DFT results

r2SCAN+rVV10 predicts that TlGdSeS (R3m, no. 160) has a nearest-neighbour Gd–S distance of 2.77 Å, a nearest-neighbour Gd–Se distance of 2.90 Å and a nearest-neighbour Tl–Se distance of 3.24 Å.

r2SCAN gives CsMn5S8 (P1, no. 1) a nearest-neighbour Mn–S distance of 2.29 Å and a nearest-neighbour Cs–S distance of 3.44 Å.

r2SCAN predicts that SrFe4Si6 (I-42m, no. 121) has a nearest-neighbour Fe–Si distance of 2.23 Å and a nearest-neighbour Sr–Si distance of 3.02 Å.

r2SCAN gives CuAs2O6 (C2/c, no. 15) a nearest-neighbour As–O distance of 1.64 Å and a nearest-neighbour Cu–O distance of 1.93 Å.

r2SCAN predicts that Ca3Sc2NpN6 (C2/m, no. 12) has a nearest-neighbour Np–N distance of 2.18 Å, a nearest-neighbour Sc–N distance of 2.29 Å and a nearest-neighbour Ca–N distance of 2.47 Å.

r2SCAN gives LaNi2Ag3 (P6/mmm, no. 191) a nearest-neighbour Ni–Ag distance of 2.66 Å and a nearest-neighbour La–Ni distance of 3.11 Å.

r2SCAN+rVV10 gives Rb3Ho2YS6 (C2/m) a nearest-neighbour Ho–S distance of 2.75 Å, a nearest-neighbour Y–S distance of 2.76 Å and a nearest-neighbour Rb–S distance of 3.29 Å.

r2SCAN+rVV10 predicts that KAgBiCl5 (C2/c, no. 15) has a nearest-neighbour Ag–Cl distance of 2.56 Å, a nearest-neighbour Bi–Cl distance of 2.69 Å and a nearest-neighbour K–Cl distance of 3.05 Å.

r2SCAN+U gives KTlWF6 (P-31c, no. 163) a nearest-neighbour W–F distance of 1.98 Å, a nearest-neighbour K–F distance of 2.67 Å and a nearest-neighbour Tl–F distance of 2.79 Å.

r2SCAN gives CaAu3Sb (P2_1/c, no. 14) a nearest-neighbour Au–Sb distance of 2.77 Å and a nearest-neighbour Ca–Au distance of 2.98 Å.

r2SCAN predicts that SrInGa (Imm2, no. 44) has a shortest Ga–Ga distance of 2.78 Å, a nearest-neighbour In–Ga distance of 2.83 Å, a nearest-neighbour Sr–Ga distance of 3.30 Å and a nearest-neighbour Sr–In distance of 3.34 Å.

r2SCAN predicts that Zr3Pd2N (Cmmm) has a nearest-neighbour Zr–N distance of 2.29 Å and a nearest-neighbour Zr–Pd distance of 2.60 Å.

r2SCAN predicts that Y12Co6Ga (Im-3) has a shortest Co–Co distance of 2.17 Å, a nearest-neighbour Y–Co distance of 2.72 Å and a nearest-neighbour Y–Ga distance of 3.44 Å.

r2SCAN gives CaYGa2Al2 (P-3m1, no. 164) a nearest-neighbour Ga–Al distance of 2.47 Å, a nearest-neighbour Y–Ga distance of 3.18 Å and a nearest-neighbour Ca–Al distance of 3.35 Å.

r2SCAN predicts that CaCu5-type lanthanum pentanickel has a shortest Ni–Ni distance of 2.43 Å and a nearest-neighbour La–Ni distance of 2.86 Å.

r2SCAN+U gives Li5Fe3O2F10 (P1, no. 1) a nearest-neighbour Fe–O distance of 1.83 Å, a nearest-neighbour Li–F distance of 1.85 Å, a nearest-neighbour Fe–F distance of 1.88 Å and a nearest-neighbour Li–O distance of 1.93 Å.